Calculated properties

r2SCAN run on Ca2Pt3ZnSi4 [P-4m2] finished: electrical resistivity along the a axis at 300 K = 20 μΩ-cm, resistivity ρ_c at T = 300 K = 41 μΩ-cm
r2SCAN run on SrPt2Si [P6222] finished: electrical resistivity along the a axis at 300 K = 61 μΩ-cm, resistivity ρ_c at T = 300 K = 66 μΩ-cm
PBEsol + SOC run on La3NiPt2In3 [P-62m, no. 189] finished: electrical resistivity along the a axis at 300 K = 100 μΩ-cm, resistivity ρ_c at T = 300 K = 49 μΩ-cm
r2SCAN run on Zr2Zn3Ga3 [Pmmm, no. 47] finished: electrical resistivity along the a axis at 300 K = 9.3 μΩ-cm, ρ (I ∥ b) at 300 K = 9.9 μΩ-cm, resistivity ρ_c at T = 300 K = 10 μΩ-cm
r2SCAN run on PdBi [P63/mmc] finished: electrical resistivity along the a axis at 300 K = 10 μΩ-cm, resistivity ρ_c at T = 300 K = 13 μΩ-cm
r2SCAN run on Tb2PtAl6Si4 [R-3m, no. 166] finished: electrical resistivity along the a axis at 300 K = 12 μΩ-cm, resistivity ρ_c at T = 300 K = 57 μΩ-cm
r2SCAN run on Sc2Ni2In [P4/mbm] finished: electrical resistivity along the a axis at 300 K = 45 μΩ-cm, resistivity ρ_c at T = 300 K = 18 μΩ-cm
r2SCAN run on CoGaAl [Pnma, no. 62] finished: electrical resistivity along the a axis at 300 K = 24 μΩ-cm, ρ (I ∥ b) at 300 K = 11 μΩ-cm, resistivity ρ_c at T = 300 K = 30 μΩ-cm
PBEsol run on A-site-ordered perovskite BaLaCo2O6 [P4/mmm] finished: electrical resistivity along the a axis at 300 K = 44 μΩ-cm, resistivity ρ_c at T = 300 K = 32 μΩ-cm
PBEsol + SOC run on Rb2Au3 [Immm] finished: electrical resistivity along the a axis at 300 K = 14 μΩ-cm, ρ (I ∥ b) at 300 K = 10 μΩ-cm, resistivity ρ_c at T = 300 K = 63 μΩ-cm
r2SCAN run on C14 Laves phase ThTc2 finished: electrical resistivity along the a axis at 300 K = 49 μΩ-cm, resistivity ρ_c at T = 300 K = 130 μΩ-cm
r2SCAN run on Y3Ni4B4C3 [I4/mmm, no. 139] finished: electrical resistivity along the a axis at 300 K = 29 μΩ-cm, resistivity ρ_c at T = 300 K = 54 μΩ-cm
r2SCAN run on BaRhIn2 [Cmcm, no. 63] finished: electrical resistivity along the a axis at 300 K = 23 μΩ-cm, ρ (I ∥ b) at 300 K = 51 μΩ-cm, resistivity ρ_c at T = 300 K = 27 μΩ-cm
PBEsol + SOC run on ZrTaN [P4/nmm, no. 129] finished: electrical resistivity along the a axis at 300 K = 19 μΩ-cm, resistivity ρ_c at T = 300 K = 31 μΩ-cm
r2SCAN run on BaCaAg4 [P6/mmm, no. 191] finished: electrical resistivity along the a axis at 300 K = 11 μΩ-cm, resistivity ρ_c at T = 300 K = 32 μΩ-cm
PBEsol run on HoVB4 [Pbam, no. 55] finished: electrical resistivity along the a axis at 300 K = 60 μΩ-cm, ρ (I ∥ b) at 300 K = 46 μΩ-cm, resistivity ρ_c at T = 300 K = 27 μΩ-cm
PBEsol run on Mn3B2 [P4/mbm] finished: electrical resistivity along the a axis at 300 K = 36 μΩ-cm, resistivity ρ_c at T = 300 K = 85 μΩ-cm
PBEsol + SOC run on Sc3NiPt2In3 [P-62m, no. 189] finished: electrical resistivity along the a axis at 300 K = 76 μΩ-cm, resistivity ρ_c at T = 300 K = 26 μΩ-cm
r2SCAN run on La4Pd3Ag [Pmm2, no. 25] finished: electrical resistivity along the a axis at 300 K = 39 μΩ-cm, ρ (I ∥ b) at 300 K = 26 μΩ-cm, resistivity ρ_c at T = 300 K = 52 μΩ-cm
PBEsol + SOC run on tantalum disilicide [I4/mmm, no. 139] finished: electrical resistivity along the a axis at 300 K = 9.1 μΩ-cm, resistivity ρ_c at T = 300 K = 12 μΩ-cm [lab value: TaSi2 (CrSi2 type, P6222): resistivity = 40.1 μΩ cm (single crystal, in the basal plane, 298 K); TaSi2 (P6222): resistivity = 20.2 μΩ cm (single crystal, along c, 293 K)]
r2SCAN run on MgAg4Zn4 [I4/mmm, no. 139] finished: electrical resistivity along the a axis at 300 K = 6.4 μΩ-cm, resistivity ρ_c at T = 300 K = 5.3 μΩ-cm
r2SCAN run on BaIr2P2 [I4/mmm, no. 139] finished: electrical resistivity along the a axis at 300 K = 36 μΩ-cm, resistivity ρ_c at T = 300 K = 40 μΩ-cm
r2SCAN run on Pd3S [Cmcm, no. 63] finished: electrical resistivity along the a axis at 300 K = 18 μΩ-cm, ρ (I ∥ b) at 300 K = 49 μΩ-cm, resistivity ρ_c at T = 300 K = 40 μΩ-cm
r2SCAN run on Sc2RhCuGa4 [Amm2, no. 38] finished: electrical resistivity along the a axis at 300 K = 41 μΩ-cm, ρ (I ∥ b) at 300 K = 19 μΩ-cm, resistivity ρ_c at T = 300 K = 36 μΩ-cm
PBEsol run on Ni3Pt4Zn [I4/mmm, no. 139] finished: electrical resistivity along the a axis at 300 K = 11 μΩ-cm, resistivity ρ_c at T = 300 K = 21 μΩ-cm
r2SCAN run on HfAuGa [P-6m2, no. 187] finished: electrical resistivity along the a axis at 300 K = 44 μΩ-cm, resistivity ρ_c at T = 300 K = 89 μΩ-cm
r2SCAN run on NdPtAl [Pnma] finished: electrical resistivity along the a axis at 300 K = 56 μΩ-cm, ρ (I ∥ b) at 300 K = 49 μΩ-cm, resistivity ρ_c at T = 300 K = 98 μΩ-cm
r2SCAN run on LiNb2O5 [Cmcm, no. 63] finished: electrical resistivity along the a axis at 300 K = 27 μΩ-cm, ρ (I ∥ b) at 300 K = 3600 μΩ-cm, resistivity ρ_c at T = 300 K = 440 μΩ-cm
r2SCAN run on indium antimony telluride [Immm, no. 71] finished: electrical resistivity along the a axis at 300 K = 18 μΩ-cm, ρ (I ∥ b) at 300 K = 16 μΩ-cm, resistivity ρ_c at T = 300 K = 20 μΩ-cm
r2SCAN run on Ti4GaC3 MAX phase finished: electrical resistivity along the a axis at 300 K = 14 μΩ-cm, resistivity ρ_c at T = 300 K = 76 μΩ-cm
PBEsol run on Co2Al3 [I4/mmm, no. 139] finished: electrical resistivity along the a axis at 300 K = 16 μΩ-cm, resistivity ρ_c at T = 300 K = 84 μΩ-cm
PBEsol + SOC run on MoPd2Au [P4/mmm] finished: electrical resistivity along the a axis at 300 K = 8.5 μΩ-cm, resistivity ρ_c at T = 300 K = 13 μΩ-cm